When Mg2CdZnSe4 (space group I-42m) is calculated with LC-ωPBE, the V/N is 25.2 Å³ per atom. When tetragonal Be4CsP3 (space group P4/mmm, tetragonal) (at 4 GPa) is calculated with hybrid DFT (HSE06), the V/N is 15.9 Å³ per atom. When orthorhombic ordered Cd0.75Zn0.25Se (space group Amm2, orthorhombic) is calculated with WC, the V/N is 26.4 Å³ per atom. When tetragonal AgCdY2 (space group P4/mmm, tetragonal) is calculated with DFT (LDA), the V/N is 23.0 Å³ per atom. When Ba2AuSb (space group Fm-3m) (+4.5% biaxial strain in the (001) plane) is calculated with DFT (r2SCAN), the V/N is 37.8 Å³ per atom. When trigonal AlAs2Ga2P (space group P3m1, trigonal) (+0.75% biaxial strain in the (0001) plane) is calculated with GFN1-xTB (tight binding), the V/N is 23.1 Å³ per atom. When BaSr2Ca3As6 (space group R32) is calculated with hybrid DFT (HSE06), the V/N is 29.7 Å³ per atom. We ran DFT (PBEsol) on tetragonal CaPPt (space group I41md, tetragonal) and found that its V/N is 19.1 Å³ per atom.